Calculated properties

YCdGe (space group I4/mmm) was studied in r²SCAN, where its lowest principal value of ρ_e-ph at 300 K from the r2SCAN functional equals 13.79 μΩ cm, its ρ_max/ρ_min over crystal directions in r2SCAN equals 3.34, its electrical resistivity due to phonon scattering at 77 K, calculated with Ziman's formula and the r2SCAN functional equals 2.90 μΩ cm, its r2SCAN relative temperature coefficient of the electron-phonon resistivity, d(ln ρ)/dT, at 300 K equals 0.358 % per K, its τ_Drude(300 K) equals 19.1 fs and its unscreened plasma frequency ω_p from the r²SCAN functional equals 3.78 eV. Within r2SCAN+rVV10, LiBeF3 (space group Cc) is found to have a theoretical density of 2.10 g/cm³, a decomposition energy (negative if stable) of 50 meV per atom and a cohesive energy (E_coh) of 5.00 eV atom⁻¹.